DFT results

monoclinic HfSnO4 (P2/c, no. 13) | the study of doping limits (r²SCAN, against HSE06's band edges) | lowest Fermi level attainable by p-type doping, referenced to the VBM 1.08 eV | EC − EF at the n-type doping limit 0.32 eV